Calculated properties

low-density a-InGaZnO$_4$ model with ρ = 5.53 g·cm⁻³, In atom (neighbours O at 2.07, 2.13, 2.13, 2.14 and 2.20 Å; nearest metal In at 3.21 Å; 2.72 Å from the defect) at an O vacancy holding one H (charge 0; as H on metal; the missing O was bonded to 4 In; nearest metals In at 2.1 Å, In at 2.2 Å, In at 2.6 Å, In at 2.7 Å and Ga at 3.6 Å)
functional: r2SCAN
remark: a learned potential made the glass; this form is never the stable one in HSE06
net s spin on the atom (in its PAW sphere): -0.001 electrons
net p spin on the atom (in its PAW sphere): -0.001 electrons
net d spin on the atom (in its PAW sphere): 0.000 electrons